Computed values

Task: estimate the r²SCAN result for NiCr3S6 in R-3.
Answer: orbital-resolved DOS at E<sub>F</sub> for Ni 3d (eV⁻¹ per Ni atom) 0.36, orbital-resolved DOS at E<sub>F</sub> for Cr 3d (eV⁻¹ per Cr atom) 0.36 and orbital-resolved DOS at E<sub>F</sub> for S 3p (eV⁻¹ per S atom) 0.46

Task: estimate the r²SCAN result for Ca<sub>3</sub>Rh<sub>2</sub>Ga<sub>4</sub> in C2/m, #12.
Answer: real part ε<sub>1</sub> of the complex permittivity for 633 nm light -5.0 and ε<sub>2</sub> at 633 nm 18

Task: estimate the r²SCAN result for AgMgIrCl<sub>6</sub> in P-31c, #163.
Answer: E<sub>hull</sub> 15 meV atom⁻¹, cohesive energy 3.34 eV per atom, ρ<sub>calc</sub> 4.44 g/cm^3 and formation energy with SOC -1.177 eV per atom

Q: What does r²SCAN+rVV10 give for Ca<sub>4</sub>SbAsBr<sub>2</sub> in P2/m, #10?
A: The enthalpy of formation is -1.7 eV per atom.

Q: What does HSE06 give for CuIrO4 in I41md?
A: The maximum magnitude of the atomic-sphere moment μ(Cu) is 1.03 μB, the maximum magnitude of the atomic-sphere moment μ(Ir) is 0.72 μB and the maximum magnitude of the atomic-sphere moment μ(O) is 0.19 μB.

Q: What does r²SCAN give for DyCu2Ge2 (dysprosium copper germanide) in I4/mmm?
A: The elastic stiffness constant C<sub>11</sub> is 194 GPa, the elastic stiffness constant C<sub>12</sub> is 60.5 GPa, the elastic stiffness constant C<sub>13</sub> is 79.7 GPa, the elastic stiffness constant C<sub>33</sub> is 190 GPa, the elastic stiffness constant C<sub>44</sub> is 69.8 GPa and the elastic stiffness constant C<sub>66</sub> is 52.9 GPa.

Task: estimate the HSE06 result for LaNpO5 in C2/c.
Answer: calculated band gap 3.1 eV

Q: What does HSE06 give for In<sub>3</sub>GaO<sub>6</sub> in R-3, #148?
A: The calculated band gap is 3.0 eV.

Task: estimate the r²SCAN+SOC result for La<sub>2</sub>TeS<sub>2</sub> in Immm, #71.
Answer: valence-band spin-splitting energy 0.00 meV, spin-splitting parameter α of the valence band 0.00 eV Å, spin splitting Δ<sub>CB</sub> 0.00 meV and conduction-band spin-splitting constant α 0.00 eV Å

Task: estimate the r²SCAN result for MgTiRhZn in P4mm, #99.
Answer: imaginary part of the interband dielectric function at 0.5 eV 29, imaginary part of the interband dielectric function at 0.75 eV 35, imaginary part of the interband dielectric function at 1 eV 27, imaginary part of the interband dielectric function at 1.25 eV 31, imaginary part of the interband dielectric function at 1.5 eV 25 and imaginary part of the interband dielectric function at 2 eV 21

Task: estimate the r²SCAN result for Sc<sub>4</sub>RhPt<sub>5</sub> in C2/m, #12.
Answer: calculated band gap 0.0 eV

Q: What does r²SCAN shifted to the HSE06 gap give for HoMoO4Cl in C2/m?
A: The long-wavelength index of refraction is 1.96, the optical dielectric constant is 3.84, the real refractive index (589 nm) is 2.01, the birefringence in the long-wavelength limit is 0.121, the birefringence at 589 nm is 0.134 and the V-number is 28.

Q: What does r²SCAN shifted to the HSE06 gap give for delta1-LiZnPO<sub>4</sub>?
A: The index of refraction along a at a wavelength of 589 nm is 1.60, the n (E ∥ b, λ = 589 nm) is 1.60 and the index of refraction along c at a wavelength of 589 nm is 1.61.

Task: estimate the r²SCAN result for Mg4TaNb3N8 in R-3m.
Answer: abs(C<sub>Q</sub>) for Nb 26.6 MHz and position of the highest-frequency peak in the niobium NQR spectrum 4.44 MHz

Task: estimate the r²SCAN result for La<sub>3</sub>YAg<sub>2</sub> in Pmc2<sub>1</sub>, #26.
Answer: enthalpy of formation -0.2 eV per atom

Task: estimate the r²SCAN result for Zr<sub>10</sub>Zn<sub>3</sub>Bi<sub>3</sub> in P-62m, #189.
Answer: bare plasma frequency ω<sub>pl</sub> 2.14 eV, rms electron group velocity at E<sub>F</sub> 3.52 ×10⁵ m/s, ρ<sub>0</sub> × λ 40.6 ×10⁻¹⁶ Ω m², minimum plasma energy ħω_p 1.42 eV, maximum Drude plasma frequency 3.11 eV and product of resistivity and electron mean free path along the most favourable axis 22.2 ×10⁻¹⁶ Ω m²

Q: What does r²SCAN give for Y<sub>12</sub>Pd<sub>6</sub>Bi in Im-3, #204?
A: The imaginary part of the interband dielectric function at 3 eV is 10 and the imaginary part of the interband dielectric function at 5 eV is 6.4.

Q: What does r²SCAN give for Ni<sub>2</sub>IrSn in P4/mmm, #123?
A: The orbital-resolved DOS at E<sub>F</sub> for Ni 3d (eV⁻¹ per Ni atom) is 0.57, the orbital-resolved DOS at E<sub>F</sub> for Ir 5d (eV⁻¹ per Ir atom) is 0.71, the orbital-resolved DOS at E<sub>F</sub> for Sn 5s (eV⁻¹ per Sn atom) is 0.13 and the orbital-resolved DOS at E<sub>F</sub> for Sn 5p (eV⁻¹ per Sn atom) is 0.13.

Q: What does HSE06 give for Rb<sub>4</sub>MgBr<sub>6</sub> in R-3c, #167?
A: The calculated band gap is 5.3 eV.

Q: What does r²SCAN give for Li<sub>3</sub>TbBi<sub>2</sub> in P-3m1, #164?
A: The interband threshold energy E<sub>ib</sub> is 1.03 eV, the solar absorptance of an opaque sample is 56 %, the VLT (10 nm film) is 31 %, the width of the hyperbolic region is 0.00 eV and the average interband ε₂ between 800 and 2500 nm is 3.5.

Task: estimate the r²SCAN result for MgW4Ir5 in P4/mmm.
Answer: elastic stiffness constant C<sub>11</sub> 618 GPa, elastic stiffness constant C<sub>12</sub> 89.5 GPa, elastic stiffness constant C<sub>13</sub> 191 GPa, elastic stiffness constant C<sub>33</sub> 409 GPa, elastic stiffness constant C<sub>44</sub> 198 GPa and elastic stiffness constant C<sub>66</sub> 104 GPa

Q: What does r²SCAN give for SrAu<sub>10</sub>Ga<sub>2</sub> in Fmmm, #69?
A: The volume per atom is 19 Å³ per atom.

Q: What does r²SCAN+SOC give for C<sub>12</sub>H<sub>8</sub>O<sub>4</sub>Pb in C2/c, #15?
A: The valence-band spin-splitting energy is 0.00 meV, the spin-splitting parameter α of the valence band is 0.00 eV Å, the spin splitting Δ<sub>CB</sub> is 0.00 meV and the conduction-band spin-splitting constant α is 0.00 eV Å.

Task: estimate the r²SCAN+rVV10 result for NaTl<sub>2</sub>AgI<sub>4</sub> in P2/m, #10.
Answer: n-type DOS effective mass 0.72 mₑ, N<sub>C</sub> (300 K) 1.5e+19 cm^-3, CB1–CB2 separation 0.19 eV, effective hole mass 0.83 mₑ, valence band DOS mass 2.5 mₑ and valence band effective density of states N<sub>v</sub> at 300 K 9.7e+19 cm^-3